We ran r2SCAN on triclinic ZnGa2Se3S in P1 and found that its effective longitudinal optical phonon frequency is 32 meV. We ran r2SCAN+U on Mn3Cr2Si3O12 in Ia-3d (at 300 K) and found that its cubic-to-harmonic force ratio in percent at classical thermal displacements is 13, its percent 4-phonon contribution to τ⁻¹ of heat-carrying phonons is 11 and its percentage of lattice thermal conductivity from wave-like tunnelling is 36. When hexagonal Sc2O2Se in P6_3/mmc is calculated with r2SCAN, the highest polar LO phonon frequency is 626 cm⁻¹. We ran r2SCAN on trigonal Sr3Ga3Ge2NbO14 in P321 (remark: signs depend on the cell's orientation) and found that its SHG coefficient d11 is -1.14 pm/V.